Calculated properties

Compound, Space group, Method, Modulus of elasticity in shear [GPa], Tensile modulus [GPa]
Ti5RbO8, Pm, r²SCAN, 45, 118